Simulation summary

ordered BeTe0.5Se0.5 in No. 115 / r2SCAN+rVV10 / bulk modulus B0 69 GPa
HfO in No. 189 / r²SCAN / bulk modulus B0 225 GPa
TaTiCaNaO6 in No. 4 / r²SCAN / bulk modulus B0 150 GPa
AuSbTe in No. 2 / r2SCAN+rVV10 / bulk modulus B0 35 GPa